{"formula": "SrB2S4", "sg": "R-3", "case": "electrons", "xc": "HSE06+SOC", "thermopower at 600 K for a doping level of 1e+18 cm⁻³ [μV/K]": -739, "thermopower at 600 K for a doping level of 1e+19 cm⁻³ [μV/K]": -541, "thermopower at 600 K for a doping level of 1e+20 cm⁻³ [μV/K]": -343, "thermopower at 600 K for a doping level of 1e+21 cm⁻³ [μV/K]": -148}
{"formula": "monoclinic lanthanum disulfide", "case": "p-type conduction", "xc": "r2SCAN+SOC", "remark": "The undoped crystal's own electrons and holes change the coefficient by 10 μV/K or more up to 10¹⁸ per cm³ at 900 K, and the second set's often at heavier doping and lower temperature too. Those values hang on the gap, and on giving electrons and holes the same relaxation time. r2SCAN usually makes a gap too narrow. HSE06 gives these bands a gap of 1.33 eV", "thermopower at 600 K for a doping level of 1e+18 cm⁻³ [μV/K]": 657, "thermopower at 600 K for a doping level of 1e+19 cm⁻³ [μV/K]": 459, "thermopower at 600 K for a doping level of 1e+20 cm⁻³ [μV/K]": 261, "thermopower at 600 K for a doping level of 1e+21 cm⁻³ [μV/K]": 75}
{"formula": "Bi₂DyIO₄", "sg": "P4/mmm", "case": "p-type conduction", "xc": "DFT-HSE06", "thermopower at 600 K for a doping level of 1e+18 cm⁻³ [μV/K]": 671, "thermopower at 600 K for a doping level of 1e+19 cm⁻³ [μV/K]": 473, "thermopower at 600 K for a doping level of 1e+20 cm⁻³ [μV/K]": 276, "thermopower at 600 K for a doping level of 1e+21 cm⁻³ [μV/K]": 105}
{"formula": "O₆Rh₂Te", "sg": "P4₂/mnm", "case": "p-type conduction", "xc": "r2SCAN+SOC", "remark": "The undoped crystal's own electrons and holes change the coefficient by 10 μV/K or more up to 10²⁰ per cm³ at 300 K, up to 10²¹ at 600 K and up to 10²¹ at 900 K, and the second set's often at heavier doping and lower temperature too. Those values, of which some even have their sign reversed, hang on the gap, and on giving electrons and holes the same relaxation time. r2SCAN usually makes a gap too narrow. HSE06 gives these bands a gap of 1.51 eV", "thermopower at 600 K for a doping level of 1e+18 cm⁻³ [μV/K]": -155, "thermopower at 600 K for a doping level of 1e+19 cm⁻³ [μV/K]": -154, "thermopower at 600 K for a doping level of 1e+20 cm⁻³ [μV/K]": -133, "thermopower at 600 K for a doping level of 1e+21 cm⁻³ [μV/K]": 100}
{"formula": "CsF₂H₄N", "sg": "Pnma", "case": "n-type carriers", "xc": "HSE06+SOC", "thermopower at 600 K for a doping level of 1e+18 cm⁻³ [μV/K]": -498, "thermopower at 600 K for a doping level of 1e+19 cm⁻³ [μV/K]": -302, "thermopower at 600 K for a doping level of 1e+20 cm⁻³ [μV/K]": -128}
{"formula": "AlCuSTe", "sg": "Cc", "case": "p-type conduction", "xc": "r2SCAN+SOC", "thermopower at 600 K for a doping level of 1e+18 cm⁻³ [μV/K]": 582, "thermopower at 600 K for a doping level of 1e+19 cm⁻³ [μV/K]": 387, "thermopower at 600 K for a doping level of 1e+20 cm⁻³ [μV/K]": 213, "thermopower at 600 K for a doping level of 1e+21 cm⁻³ [μV/K]": 121}
{"formula": "Ca₂MgMoO₆ (calcium magnesium molybdenum oxide)", "sg": "P2₁/c", "case": "p-type conduction", "xc": "r2SCAN+SOC", "remark": "The holes are so heavy that they may hop rather than move in bands, which the calculation assumes", "thermopower at 600 K for a doping level of 1e+18 cm⁻³ [μV/K]": 890, "thermopower at 600 K for a doping level of 1e+19 cm⁻³ [μV/K]": 692, "thermopower at 600 K for a doping level of 1e+20 cm⁻³ [μV/K]": 494, "thermopower at 600 K for a doping level of 1e+21 cm⁻³ [μV/K]": 298}
{"formula": "AgFO₂Sr₂", "sg": "R3̄m", "case": "n-type carriers", "xc": "r2SCAN+SOC", "thermopower at 600 K for a doping level of 1e+18 cm⁻³ [μV/K]": -561, "thermopower at 600 K for a doping level of 1e+19 cm⁻³ [μV/K]": -364, "thermopower at 600 K for a doping level of 1e+20 cm⁻³ [μV/K]": -180, "thermopower at 600 K for a doping level of 1e+21 cm⁻³ [μV/K]": -62}
{"formula": "CaLiMgN₃Si", "sg": "C2/m", "case": "p-type conduction", "xc": "r2SCAN+SOC", "thermopower at 600 K for a doping level of 1e+18 cm⁻³ [μV/K]": 652, "thermopower at 600 K for a doping level of 1e+19 cm⁻³ [μV/K]": 455, "thermopower at 600 K for a doping level of 1e+20 cm⁻³ [μV/K]": 262, "thermopower at 600 K for a doping level of 1e+21 cm⁻³ [μV/K]": 108}
{"formula": "SrZn₂N₂ (strontium zinc nitride)", "sg": "P3̄m1", "case": "p-type conduction", "xc": "r2SCAN+SOC", "remark": "The undoped crystal's own electrons and holes change the coefficient by 10 μV/K or more up to 10¹⁸ per cm³ at 900 K, and the second set's often at heavier doping and lower temperature too. Those values hang on the gap, and on giving electrons and holes the same relaxation time. r2SCAN usually makes a gap too narrow. HSE06 gives these bands a gap of 1.65 eV", "thermopower at 600 K for a doping level of 1e+18 cm⁻³ [μV/K]": 656, "thermopower at 600 K for a doping level of 1e+19 cm⁻³ [μV/K]": 459, "thermopower at 600 K for a doping level of 1e+20 cm⁻³ [μV/K]": 267, "thermopower at 600 K for a doping level of 1e+21 cm⁻³ [μV/K]": 116}
{"formula": "Bi₄Se₇Si", "sg": "P3̄m1", "case": "p-type conduction", "xc": "HSE06+SOC", "thermopower at 600 K for a doping level of 1e+18 cm⁻³ [μV/K]": -112, "thermopower at 600 K for a doping level of 1e+19 cm⁻³ [μV/K]": 234, "thermopower at 600 K for a doping level of 1e+20 cm⁻³ [μV/K]": 268, "thermopower at 600 K for a doping level of 1e+21 cm⁻³ [μV/K]": 101}
{"formula": "AgSe₃Te", "sg": "C2/m", "case": "n-type carriers", "xc": "HSE06+SOC", "thermopower at 600 K for a doping level of 1e+18 cm⁻³ [μV/K]": -119, "thermopower at 600 K for a doping level of 1e+19 cm⁻³ [μV/K]": -185, "thermopower at 600 K for a doping level of 1e+20 cm⁻³ [μV/K]": -127, "thermopower at 600 K for a doping level of 1e+21 cm⁻³ [μV/K]": -34}